Simulation summary

Within HSE06, a Mg vacancy defect in MgPdPt$_{2}$O$_{6}$ (Cmmm, no. 65) is found to have a (0/-1) charge transition level above the VBM of 0.04 eV, a (0/-1) charge transition level below the CBM of 2.12 eV, a (-1/-2) charge transition level above the VBM of 0.41 eV and a (-1/-2) charge transition level below the CBM of 1.76 eV.
A substitutional N impurity at the O site in Ba$_{3}$ZnNb$_{2}$O$_{9}$ (P-3m1, no. 164) (lattice site 6i, frac. coords [0.17, 0.83, 0.68]) was studied in r2SCAN with HSE06 band edges (remark: further charges may be stable), where its zero-phonon energy for electron capture at a centre of charge 0 equals 2.68 eV, its reorganisation energy λ for electron capture by a centre of charge 0 equals 1.30 eV, its mean phonon energy ħω for electron capture at q = 0 equals 58 meV, its HR factor S, lower limit (e⁻ capture, charge state 0) equals 22.5, its classical barrier for nonradiative electron capture in the 0 charge state equals 0.37 eV and its E$_{em}$ (radiative e⁻ capture, initial charge 0) equals 1.38 eV.
Within r2SCAN with HSE06 band edges, Fe at an interstitial site in zincblende GaAs (F-43m, no. 216) (Δμ at the growth limit of lowest defect ΔH$_{f}$) is found to have a defect formation energy with E$_{F}$ halfway between the VBM and CBM of 2.42 eV.
Within r2SCAN+U, the (010) surface of Mn$_{2}$Nb$_{2}$O$_{7}$ (C2/m, no. 12) (top layer Mn, then 2 O, from the bulk band edges) is found to have an ionization energy of 6.02 eV.
The (10-10) surface of LaPt5 (P6/mmm) (ending in half a plane of LaPt over Pt) was studied in r2SCAN, where its E$_{surf}$ equals 1.82 J/m2.
Within r2SCAN, YbFe$_{2}$Ge$_{2}$ (I4/mmm, no. 139) is found to have a nearest-neighbour Fe–Ge distance of 2.45 Å and a nearest-neighbour Yb–Ge distance of 3.02 Å.
The (001) surface of SnSbBS$_{4}$ (P2$_{1}$, no. 4) (top layer SbS, then BS, from the bulk band edges) was studied in r2SCAN+rVV10, where its ionization energy equals 5.46 eV.
Pd and Sr on each other's sites in SrPdF$_{4}$ (I4/mcm, no. 140) (charge: 0) was studied in r2SCAN, where its energy cost of swapping two nearby atoms equals 2.44 eV.